Computed values

Q: What does HSE06 with spin-orbit coupling give for Mg2NiSn [F-43m]?
A: The SOC-included electronic gap at the HSE06 level is 0.00 eV and the signed inversion gap at the HSE06 level (positive if normal, negative if inverted) is -0.24 eV.

Q: What does HSE06 with spin-orbit coupling give for In3SnGeBiAs2 [R3m]?
A: The SOC-included electronic gap at the HSE06 level is 0.00 eV.